According to LAK on r2SCAN geometries, an O atom (neighbours Ga at 1.84 Å (which has 4 O), Zn at 1.90 Å (4 O), In at 2.09 Å (5 O); 3.32 Å from the defect) at an O vacancy holding one H (charge -1; as H on metal; the missing O was bonded to 1 In, 1 Ga and 1 Zn; nearest metals Zn at 1.5 Å, Ga at 1.9 Å, In at 2.2 Å, Zn at 2.7 Å and In at 3.1 Å) in underdense amorphous InGaZnO₄ of density 5.24 g/cm³ (remark: such values missed their lab check; a learned potential made the glass; metals trap two of the electrons, and in HSE06 such forms are almost never as stable as charge +1) has a NQCC C_Q for ¹⁷O of 4.41 MHz and an EFG asymmetry parameter η of 0.16.